First-principles data

SevenNet-l3i5 (machine-learned potential) predicts that a Sb atom occupying a Ru lattice site in hexagonal Ba3O9Ru2Zr in P6_3/mmc, No. 194 (substitution level 1/4) has a ΔE_sub of -1.26 eV.

r²SCAN+rVV10 predicts that orthorhombic CrV11 in Cmmm, No. 65 has a DOS near E_F (about ±0.4 eV) of 1.480 states/eV per atom.